When TeBr [C2/m] (scheme: MBD, parts: chains) is calculated with the tool for HSE06 with many-body dispersion, the HSE06 chain binding energy without vdW correction is -18 meV/Å.